First-principles data

DFT-HSE06 predicts that La4Ga2Al (space group #166) has a calculated VBM–CBM gap of 0.0 eV.
DFT-r2SCAN predicts that NbNi2Si2 (space group #139) has a calculated VBM–CBM gap of 0.0 eV.
HSEsol gives ordered Ta0.75Nb0.25P (space group #44) a calculated VBM–CBM gap of 0.0 eV.
DFT-PBEsol gives the (001) surface of PuSb (space group Fm-3m) (12.3 Å film) a calculated VBM–CBM gap of 0.0 eV.
HSE03 gives Mg3La3AuIn2(10-10) surface (space group #189) (d_slab = 6.6 Å) a calculated VBM–CBM gap of 0.0 eV.
DFT-HSE06 predicts that the (001) surface of LaGa3 (space group C2/m) (6.9 Å film) has a calculated VBM–CBM gap of 0.0 eV.
PBEsol+DMFT predicts that Rh4Ni3Sn (space group I4/mmm) has a calculated VBM–CBM gap of 0.0 eV.
DFT-HSE06 predicts that copper zinc silicon selenide (space group #1) has a calculated VBM–CBM gap of 1.5 eV. In experiments on Cu2ZnSiSe4 (orthorhombic, wurtzite-derived, Pmn21), the band gap is 2.2 eV.
SCAN+rVV10 gives LiAgHgBr4 (space group #82) a calculated VBM–CBM gap of 1.9 eV.
rVV10 gives a sheet of ScInTe3 (space group #36) (2 layers thick) a calculated VBM–CBM gap of 0.4 eV.
HISS+SOC gives the (010) surface of RbHg2InTe4 (space group I222) (13.2 Å film) a calculated VBM–CBM gap of 2.5 eV.
M06-SX gives NbAg (space group #221) a calculated VBM–CBM gap of 0.0 eV.